[r2SCAN+rVV10] SrEuH2I2 (space group P4mm): E_above_hull = 3 meV/atom, crystal binding energy relative to isolated atoms = 3.35 eV/atom, crystal density = 5.43 g/cm^3, formation energy with SOC = -1.352 eV/atom